Computed values

Q: What does LDA give for UNiB4 (space group I4/mmm)?
A: The electronic DOS in a window of about ±0.4 eV centered on the Fermi energy is 0.990 states/eV per atom, the spin polarization near the Fermi level is 20.42 % and the maximum spin magnetic moment on a single atom is 0.658 μ_B.

Task: estimate the sX-LDA result for ruthenium at the iridium position in Sc2Ir (space group Fd-3m) (substituted fraction x = 1/8).
Answer: electronic DOS in a window of about ±0.4 eV centered on the Fermi energy 0.684 states/eV per atom

Task: estimate the r²SCAN result for Zr2Pt3PdSi4 (space group P-4m2).
Answer: electronic DOS in a window of about ±0.4 eV centered on the Fermi energy 0.356 states/eV per atom

Task: estimate the SOGGA result for ruthenium at the cobalt position (site 2 of 10) in Co10NiCu (space group P3m1) (3.33% Ru substitution).
Answer: electronic DOS in a window of about ±0.4 eV centered on the Fermi energy 1.017 states/eV per atom, spin polarization near the Fermi level -42.07 %, total spin magnetic moment of the cell 47.04 μ_B and maximum spin magnetic moment on a single atom 1.639 μ_B

Q: What does optPBE-vdW give for Co substituting for Cu in Ni3CuAl4 (space group Pmmm) (1 in 4)?
A: The electronic DOS in a window of about ±0.4 eV centered on the Fermi energy is 0.395 states/eV per atom.

Q: What does r2SCAN-L give for platinum at the gold position (site 4 of 4) in Ca2Au8Sn (space group P-1) (substituted fraction x = 1/24)?
A: The electronic DOS in a window of about ±0.4 eV centered on the Fermi energy is 0.345 states/eV per atom.

Task: estimate the GGA-PBEsol result for Mg2Rh (space group I4/mmm).
Answer: electronic DOS in a window of about ±0.4 eV centered on the Fermi energy 0.345 states/eV per atom

Q: What does HSE give for a neutral Pd-on-Zn antisite (site 1 of 5) in Ca2PdZn7 (space group P-4m2) (30-atom cell) (remark: doubtful)?
A: The electronic DOS in a window of about ±0.4 eV centered on the Fermi energy is 0.332 states/eV per atom.

Task: estimate the TM result for Pb substituting for Mo in W4Mo (space group I4/m) (1 in 5).
Answer: electronic DOS in a window of about ±0.4 eV centered on the Fermi energy 0.469 states/eV per atom

Q: What does LDA give for Sc substituting for Ge in Y5Ge3 (space group P63/mcm) (16.7% Sc)?
A: The electronic DOS in a window of about ±0.4 eV centered on the Fermi energy is 0.941 states/eV per atom.

Q: What does LDA give for vanadium at the silicon position in Co3Si (space group P63/mmc) (substituted fraction x = 1/6)?
A: The electronic DOS in a window of about ±0.4 eV centered on the Fermi energy is 1.309 states/eV per atom.

Task: estimate the r²SCAN result for Cd substituting for In in FePd6In (space group P4/mmm) (1 in 4).
Answer: electronic DOS in a window of about ±0.4 eV centered on the Fermi energy 0.672 states/eV per atom, spin polarization near the Fermi level -17.73 %, total spin magnetic moment of the cell 18.36 μ_B and maximum spin magnetic moment on a single atom 3.588 μ_B

Task: estimate the r²SCAN result for MgCuAs (space group P3m1) (remark: doubtful: the average over energy may be far from the value at the Fermi level itself, and can even change the other way).
Answer: electronic DOS in a window of about ±0.4 eV centered on the Fermi energy 0.130 states/eV per atom

Task: estimate the GGA-PBEsol result for Sc substituting for Y in Y2NiAs2 (space group P63/mmc) (1 in 12).
Answer: electronic DOS in a window of about ±0.4 eV centered on the Fermi energy 0.330 states/eV per atom

Task: estimate the GGA-PBEsol result for La5In3 (space group I4/mcm).
Answer: electronic DOS in a window of about ±0.4 eV centered on the Fermi energy 1.189 states/eV per atom

Task: estimate the mBEEF result for a neutral Mo vacancy in TiMo2Pt (space group P42/mmc) (32-atom cell).
Answer: electronic DOS in a window of about ±0.4 eV centered on the Fermi energy 1.034 states/eV per atom

Task: estimate the optPBE-vdW result for cadmium at the gold position (next to 3 In and 6 Lu) in LuAuIn (space group P31m) (substituted fraction x = 1/9).
Answer: electronic DOS in a window of about ±0.4 eV centered on the Fermi energy 0.327 states/eV per atom

Task: estimate the GGA-PBEsol result for HfNi4Al3 (space group P4/mmm).
Answer: electronic DOS in a window of about ±0.4 eV centered on the Fermi energy 0.531 states/eV per atom

Q: What does r2SCAN+SOC give for scandium at the lanthanum position in Rb2LaOsO6 (space group Fm-3m) (substituted fraction x = 1/4)?
A: The electronic DOS in a window of about ±0.4 eV centered on the Fermi energy is 0.416 states/eV per atom.

Q: What does LDA+U give for BaSrAgCuO4 (space group Pmmm)?
A: The electronic DOS in a window of about ±0.4 eV centered on the Fermi energy is 0.205 states/eV per atom.

Q: What does r2SCAN+SOC give for Mg2Pt3Pd8 (space group P-1)?
A: The electronic DOS in a window of about ±0.4 eV centered on the Fermi energy is 0.995 states/eV per atom.

Task: estimate the MS-B86bl result for neutral tellurium on the tin site in HfSnSe2Te2 (space group P-3m1) (24-atom supercell).
Answer: electronic DOS in a window of about ±0.4 eV centered on the Fermi energy 0.170 states/eV per atom

Task: estimate the GGA-PBEsol result for palladium at the nickel position (next to 4 Fe, 4 Ni and 4 Pt) in Fe3CoPtNi3 (space group P4mm) (substituted fraction x = 1/12).
Answer: electronic DOS in a window of about ±0.4 eV centered on the Fermi energy 0.993 states/eV per atom, spin polarization near the Fermi level -30.66 %, total spin magnetic moment of the cell 46.23 μ_B and maximum spin magnetic moment on a single atom 2.711 μ_B

Q: What does r²SCAN give for Sc6RuIr4 (space group Immm)?
A: The electronic DOS in a window of about ±0.4 eV centered on the Fermi energy is 0.432 states/eV per atom, the VRH shear modulus G is 62.79 GPa, the Hill-averaged Young's modulus is 164.5 GPa, the ΔH_mix relative to Sc6Ir5 (Immm) and Sc6Ru5 (Immm) is -9.864 meV/atom, the VRH Poisson's ratio is 0.310 and the longitudinal sound velocity v_l (polycrystalline) is 4.855 km s⁻¹.

Q: What does SOGGA give for ZrMn6AlSn5 (space group P-6m2)?
A: The electronic DOS in a window of about ±0.4 eV centered on the Fermi energy is 0.617 states/eV per atom, the spin polarization near the Fermi level is 6.55 % and the maximum spin magnetic moment on a single atom is 2.189 μ_B.

Task: estimate the GGA-PBEsol result for Pt substituting for Cu in ZrCuGe (space group P4/nmm) (1 in 8).
Answer: electronic DOS in a window of about ±0.4 eV centered on the Fermi energy 0.403 states/eV per atom

Q: What does GGA-PBEsol give for ScNi5Al4 (space group P4/mmm)?
A: The electronic DOS in a window of about ±0.4 eV centered on the Fermi energy is 0.496 states/eV per atom.

Q: What does r²SCAN give for phosphorus at the germanium position (site 5 of 6) in Ge6C (space group C2/m) (substituted fraction x = 1/24)?
A: The electronic DOS in a window of about ±0.4 eV centered on the Fermi energy is 0.093 states/eV per atom.

Q: What does HSE give for neutral carbon at an interstitial site in Ba2TaRuO6 (space group P4/mmm) (30-atom supercell)?
A: The electronic DOS in a window of about ±0.4 eV centered on the Fermi energy is 0.001 states/eV per atom, the total spin magnetic moment of the cell is 1 μ_B and the maximum spin magnetic moment on a single atom is 0.610 μ_B.

Q: What does AM05 give for a neutral chlorine-site vacancy in Rb2AgBr3Cl (space group Amm2) (28-atom supercell)?
A: The electronic DOS in a window of about ±0.4 eV centered on the Fermi energy is 0.330 states/eV per atom.

Task: estimate the r²SCAN result for a neutral C vacancy (next to 2 Mo and 4 Ta) in Ta2Mo4C3 (space group C2/m) (27-atom cell).
Answer: electronic DOS in a window of about ±0.4 eV centered on the Fermi energy 0.499 states/eV per atom

Q: What does GGA-PBEsol give for Na substituting for Si in orthorhombic PtSi (space group Pnma) (1 in 16)?
A: The electronic DOS in a window of about ±0.4 eV centered on the Fermi energy is 0.226 states/eV per atom.